Calculated properties

Compound	System	Functional	Remark	Result
nitrogen substituting for oxygen in amorphous indium gallium zinc oxide (In:Ga:Zn = 1:2:1)	at an O site originally bonded to Ga at 1.84 Å, Zn at 1.88 Å, Ga at 1.88 Å, Fermi level at the conduction band minimum, against ½N2 and ½O2	DD-PBE0	a learned potential made the glass; not checked against measurements, and a related check on crystals missed; a single hole may be bound too weakly; one site in one model; may include the glass's own relaxation	ΔE$_f$ (charge 0) 4.32 eV
S occupying a Si site at the coincidence-site-lattice Σ5 (310)[001] symmetric tilt boundary in fluorite NiSi$_2$	solute on the Si site 1.2 Å away from the interface plane, boundary area of 0.92 nm² per solute atom	r2SCAN	not checked against measurements	ΔE$_{seg}$ from a substitutional site in bulk NiSi$_2$ (negative = attractive) -0.93 eV